compound; symmetry; functional; result
CuRhF6; P-31c, no. 163; r²SCAN; "basal-plane hole effective mass 5.3 m₀; effective hole mass along the crystallographic c axis 1.7 m₀"
KCuPu2Te4; Cmcm; r2SCAN+rVV10; "effective hole mass along the crystallographic c axis 0.68 m₀; a-axis hole mass m_h,a 1.0 m₀; hole effective mass along b 1.2 m₀"
Ac2CuUS6; C2/m, no. 12; r²SCAN; "hole effective mass m_h* at 4° from [001] 2.6 m₀; hole effective mass along b 3.0 m₀; effective mass of holes at 4° to the bc-plane normal 11 m₀"
LiAlSeS; Cc, no. 9; r²SCAN; "hole effective mass m_h* at 3° from [001] 0.94 m₀; hole effective mass along b 2.5 m₀; effective mass of holes at 3° to the bc-plane normal 8.2 m₀"